Simulation summary

DFT (r2SCAN) gives an ultrathin sheet of Ge3H (F substituted for the outermost H atoms) a CBM depth below vacuum of 6.6 eV.